CaLaIn4 in #216 by r²SCAN+SOC → N(E) within ~0.2 eV of EF 0.645 states/eV per atom
Zr3TaGe2 in #164 by HSE12 → N(E) within ~0.2 eV of EF 0.271 states/eV per atom
YPt2Zn3 in P6/mmm by GGA-PBEsol (remark: doubtful) → N(E) within ~0.2 eV of EF 0.452 states/eV per atom
TiFe4Ir in F-43m, -2.4% uniaxial strain along [001] by r²SCAN (remark: doubtful) → N(E) within ~0.2 eV of EF 0.837 states/eV per atom, DOS spin polarization near EF -58.51 %, maximum local spin moment 2.698 μB, M_orb for the most magnetic atomic species 0.082 μB, strain energy Es 4.478 meV/atom, uniaxial stress (+ tensile, − compressive) -4.794 GPa
MnCo2InN in P4/mmm, +1.6% uniaxial strain along [001] by mBEEF → N(E) within ~0.2 eV of EF 0.389 states/eV per atom, DOS spin polarization near EF -50.87 %, maximum local spin moment 3.315 μB
MgVF6 in #148 by r²SCAN → N(E) within ~0.2 eV of EF 0.671 states/eV per atom, DOS spin polarization near EF 100 %, maximum local spin moment 0.997 μB
Ta9Ir in #12, +1% uniaxial strain parallel to [010] by r²SCAN → N(E) within ~0.2 eV of EF 0.850 states/eV per atom, strain energy Es 1.047 meV/atom, uniaxial stress (+ tensile, − compressive) 1.887 GPa
In3BN2P2 in #156, biaxially strained by -3.6% in the (0001) plane, cell otherwise fixed by MS1 → N(E) within ~0.2 eV of EF 0.108 states/eV per atom, strain energy Es 34.64 meV/atom, direction-averaged in-plane stress σip (positive for tension) -9.219 GPa
GdPd2Si2 in #139 by LDA (VWN) → N(E) within ~0.2 eV of EF 0.580 states/eV per atom, DOS spin polarization near EF -15.07 %, maximum local spin moment 6.939 μB
HfPdAg in I4mm, +1% uniaxial strain along [110], other dimensions held by r²SCAN+rVV10 → N(E) within ~0.2 eV of EF 0.341 states/eV per atom, mean Fermi velocity ⟨vF⟩ 5.691 10⁵ m/s
Fe3CoMn2 in #12, biaxially strained by +1.6% in the (001) plane, cell otherwise fixed by r²SCAN → N(E) within ~0.2 eV of EF 0.934 states/eV per atom, DOS spin polarization near EF -29.91 %, maximum local spin moment 3.129 μB
Ag2Cd2InGa in #6, ε_biax = +2.4% in the (001) plane by SCAN+rVV10 → N(E) within ~0.2 eV of EF 0.316 states/eV per atom
YCo3B2 in #191 by OFR2 → N(E) within ~0.2 eV of EF 0.537 states/eV per atom
In3AlN2P2 in #8 by r²SCAN-L → N(E) within ~0.2 eV of EF 0.070 states/eV per atom
Cu3Ni3Sn2 in #6 by r²SCAN → N(E) within ~0.2 eV of EF 0.462 states/eV per atom
AgCu2Sn4 in #166 by GGA-PBEsol → N(E) within ~0.2 eV of EF 0.397 states/eV per atom